Simulation summary

Within r2SCAN+rVV10, the reaction N-SiH2(NHtBu)* + N → N-SiH(NHtBu)* + NH (hydrogen abstraction by a radical; following N-H* + SiH2(NHtBu)2 → N-SiH2(NHtBu)* + tBuNH2; the grafted Si is bonded to one NH of the surface) on β-Si$_3$N$_4$(0001) with respective NH$_2$ and NH surface densities of 6.0 and 6.0 nm⁻² (1.50 nm² cell) is found to have a computed E$_{gap}$ (thin slab, incl. surface states, before reaction) of 3.77 eV, a computed thin-slab band gap including surface states at the transition state of 1.63 eV and a computed E$_{gap}$ (thin slab, incl. surface states, after reaction, any gas product removed) of 2.20 eV.

Within r2SCAN with semicore states, a Zn atom (bonded to 5 O at 2.03 to 2.25 Å) (the higher in coupling of 2 such) in In-Zn-O in the amorphous phase (In:Zn at. ratio 2:1) (defect-free, quenched sample 5) (remark: such values missed their lab check; a learned potential made the glass) is found to have a QCC C_Q for Zn-67 of 20.9 MHz.

Within r2SCAN, F on O's site next to a vacancy of Hf in HfSiO4 (I41/amd) (charge -1) (remark: such values missed their lab check) is found to have an O 1s binding energy shift from the defect-free crystal in the initial-state approximation, for one atom 2.4 Å from the defect centre (lower value of 2 site types at this distance) of -1.12 eV, an initial-state O 1s core-level binding energy shift relative to the pristine crystal for an atom 2.4 Å from the defect center (higher value of 2 inequivalent site types at that distance) of -1.03 eV, an initial-state O 1s core-level shift (CLS, binding-energy scale) from the perfect lattice for one atom in the shell 2.5 Å from the defect center, ranked 3rd of the shell's 3 site classes by decreasing value of -1.75 eV, an initial-state O 1s core-level binding energy shift relative to the pristine crystal for an atom 2.5 Å from the defect center (2nd highest value among 3 inequivalent site types at that distance) of -1.55 eV, an initial-state O 1s BE shift vs. pristine bulk (one atom at 2.5 Å from the defect center, highest-valued of 3 distinct environments there) of 1.82 eV and an initial-state shift in Si 2p core-electron binding energy (ΔCEBE) from its perfect-crystal value, for a single atom 2.6 Å from the defect center of 0.35 eV.

a Pca2_1 HfO$_2$ (110) slab in vacuum (4 cation layers) (polar axis c, bare) was studied in one-shot HSE06 on r2SCAN+rVV10 orbitals and geometries (remark: not checked against measurements; it may have no barrier to the lower form; only metastable), where its surface energy σ (mean of both faces) equals 1.6 J m-2 and its energy with respect to the bulk monoclinic (P21/c) phase equals 977.6 meV per cation.

A surface O atom (bonded to 2 Si, and to C of the adsorbate; 1.4 Å below the adsorbate-free surface's top heavy atom) beside intact adsorbed CH2 on α-quartz SiO2(0001) with 9.7 geminal silanols per nm² (coverage 0.70 per nm²) was studied in r2SCAN on r2SCAN+rVV10 geometries (remark: at best metastable, as a reacted form is lower), where its initial-state Bader charge of O (no core hole) equals -1.45 e and its O Bader charge (core-hole state, incl. hole charge) equals -0.86 e.

Within DD-PBE0 on HSE06 geometries, a defect pair of an O vacancy and a Hf dopant on an Al site in alpha-Al$_2$O$_3$ (No. 167) (charge 0, spin 1/2, about C1 symmetry, nucleus: Al with 5 O at 1.81 to 2.02 Å, 2.69 Å from the atom with the most spin) (remark: the isotropic part lacks core polarization) is found to have an isotropic hyperfine parameter a for ²⁷Al of 190 MHz and an axial part b of the aluminum-27 hyperfine interaction (A∥ = A$_{iso}$ + 2b) of 14.9 MHz.

Within optB86b-vdW on r2SCAN geometries, Fe impurity in cubic Hf1 N1 (No. 225) (rich limits set by the pure elements or spontaneous vacancies, ignoring other compounds) (remark: not checked against measurements) is found to have a Q$_{int}$ (equilibrium, Hf-rich, from the most stable site) of 4.53 eV and a Q$_{int}$ (equilibrium, N-rich, from the most stable site) of 5.86 eV.

Within r2SCAN+rVV10, W(110), with half a layer of O in threefold hollows (2×1), after adsorbing 7.1 Cl per nm² (1.13 nm² cell) (remark: a rebuilt layer, which a real surface needn't reach) is found to have a number of broken back bonds per cell of 8.

Within optB88-vdW//rev-vdW-DF2, the dissociation step *SiCl$_2$OCH(CH$_3$)$_2$ → *CH$_3$CH(CH$_3$)O + *SiCl$_2$ on the (0001) facet of Ti$_5$Si$_3$ terminated by both Si and Ti (remark: not checked against measurements; the program warned about an electronic state) is found to have a ΔE$_{rxn}$ (species adsorbed separately) of -1.15 eV.

An ordered monolayer of the phosphonic acid C12H27O3P (R-PO(OH)2 → RPO3H* + ½ H2, R = dodecyl) on bare RuAl(110) was studied in optB88-vdW on rev-vdW-DF2 geometries (remark: not checked against measurements; r2SCAN+rVV10's magnetism here may be an artefact; a small difference, which magnifies errors), where its grafting energy per additional molecule between grafting densities of 3.19 and 3.99 nm⁻² (negative = favourable) equals -3.2 eV.

Ge on Y's site next to a vacancy of O in cubic Y2O3 (Ia-3) (charge 0, spin 1/2, on the Y site with 6 O at a mean 2.28 Å, about C1 symmetry, nucleus: O with 3 Y at 2.14 to 2.23 Å, 3.0 Å from the atom with the most spin) was studied in DD-PBE0 on HSE06 geometries (remark: this charge is never the stable one), where its isotropic hyperfine interaction with the oxygen-17 nucleus equals -30.7 MHz, its electron–nuclear dipolar coupling constant T for ¹⁷O (A∥ = A$_{iso}$ + 2T) equals -5.93 MHz, its ¹⁷O quadrupole coupling constant equals -1.53 MHz and its atomic spin population (Voronoi partitioning) equals 0.052 electrons.

Within RPBE//rev-vdW-DF2, the reaction TiCp2* → Ti(Cp)* + (Cp)* on N/Ti-terminated TiN(100) (remark: the saddle has no imaginary mode on a rigid slab; DFT didn't follow the whole path) is found to have an activation barrier relative to the adsorbed reactant of 0.55 eV.